BaCdSb2 (I4/mmm) by HSEsol => net spin moment 0.00 μB/atom
V3Cr2Al2C3 (R-3m) by r²SCAN => net spin moment 0.00 μB/atom
Ag3Au2In5Se10 (Cm) by r2SCAN+rVV10 => net spin moment 0.00 μB/atom
CsAgMnO3 (Pmma) by r2SCAN+U (remark: the magnetic order is undecided) => net spin moment 0.50 μB/atom
CsAu3S2 (C2) by HSEsol => net spin moment 0.00 μB/atom
Co3Al2Si2 (Cmmm) by r²SCAN => net spin moment 0.07 μB/atom
MnCl2 (P-3m1) by r2SCAN+U => net spin moment 0.83 μB/atom
MgTi3O5 (Cm) by r²SCAN => net spin moment 0.00 μB/atom